{"compound": "La4W6O23Te", "space_group": "P1", "method": "HSE06", "calculated direct gap Eg^dir [eV]": 2.96, "calculated energy gap including spin-orbit interaction [eV]": 2.76, "calculated density [g/cm3]": 6.67, "decomposition energy (negative if stable) [meV/atom]": 51}
{"compound": "LiCu3Ti2O6", "space_group": "C2/m", "method": "HSE06", "calculated direct gap Eg^dir [eV]": 2.53}
{"compound": "Cu2Ti2O5", "space_group": "P-1", "method": "HSE06", "calculated direct gap Eg^dir [eV]": 2.99}
{"compound": "Ca3In2S4", "space_group": "P-3m1", "method": "HSE06", "calculated direct gap Eg^dir [eV]": 1.80}
{"compound": "AgAlSn2S4", "space_group": "P2_1/c", "method": "HSE06", "calculated direct gap Eg^dir [eV]": 2.58, "calculated energy gap including spin-orbit interaction [eV]": 2.41}
{"compound": "xenotime-type ScAsO4", "method": "r2SCAN0", "calculated direct gap Eg^dir [eV]": 7.49, "calculated density [g/cm3]": 4.49, "decomposition energy (negative if stable) [meV/atom]": -126}
{"compound": "Sr3YScO6", "space_group": "R-3c", "method": "HSE06", "calculated direct gap Eg^dir [eV]": 5.31, "calculated energy gap including spin-orbit interaction [eV]": 5.24}
{"compound": "PaNF", "space_group": "R-3m", "method": "HSE06", "calculated direct gap Eg^dir [eV]": 0.67}
{"compound": "GeSClF", "space_group": "Pna21", "method": "HSE06", "calculated direct gap Eg^dir [eV]": 4.99, "calculated energy gap including spin-orbit interaction [eV]": 4.88, "calculated density [g/cm3]": 2.00, "decomposition energy (negative if stable) [meV/atom]": 1}
{"compound": "SrIn2P2", "space_group": "R-3m", "method": "HSE06+D3", "calculated direct gap Eg^dir [eV]": 1.17, "calculated energy gap including spin-orbit interaction [eV]": 1.17, "calculated density [g/cm3]": 5.02, "decomposition energy (negative if stable) [meV/atom]": -59}
{"compound": "GeTa16Mo8Se47", "space_group": "Cm", "method": "r2SCAN", "calculated direct gap Eg^dir [eV]": 0.14}
{"compound": "KGeBr3", "space_group": "Pnma", "method": "HSE06", "calculated direct gap Eg^dir [eV]": 1.68, "calculated energy gap including spin-orbit interaction [eV]": 1.60, "calculated density [g/cm3]": 3.65, "decomposition energy (negative if stable) [meV/atom]": 28}
{"compound": "PbS2", "space_group": "P-3m1", "method": "r2SCAN+rVV10", "calculated direct gap Eg^dir [eV]": 0.54}
{"compound": "Na2SrO2", "space_group": "P-3m1", "method": "HSE06", "calculated direct gap Eg^dir [eV]": 4.30}
{"compound": "CdBe3S4", "space_group": "P2_1", "method": "r2SCAN+rVV10", "calculated direct gap Eg^dir [eV]": 3.76}
{"compound": "Y(SeH)Se", "space_group": "Pmn2_1", "method": "HSE06", "calculated direct gap Eg^dir [eV]": 3.04, "calculated energy gap including spin-orbit interaction [eV]": 2.94}